[r2SCAN+rVV10//rev-vdW-DF2] the reaction Ru(tmm)(CO)3* → Ru(tmm)(CO)2* + CO* on Ru(0001) precovered with 5.0 O per nm², 1.59 nm² cell, tmm: trimethylenemethane (remark: the same calculation in rev-vdW-DF2 missed its lab check on clean surfaces' barriers; the clean surface's value is doubtful): change in apparent activation energy relative to the clean surface, both measured from the gas phase = 0.76 eV
[optB88-vdW//rev-vdW-DF2] Mo(C6H6)(CO)3(ads) → Mo(C6H6)(CO)2(ads) + CO(ads) on O-covered Mo(110), initial O coverage 11.4 atoms nm⁻², in-plane cell area 1.75 nm² (remark: the same calculation in rev-vdW-DF2 missed its lab check on clean surfaces' barriers; the layer has a lower arrangement that the search missed; the layer rearranges into a higher form than its reference, and a lower one may exist; the clean surface's cell may differ in width): change in apparent activation energy relative to the clean surface, both measured from the gas phase = 3.21 eV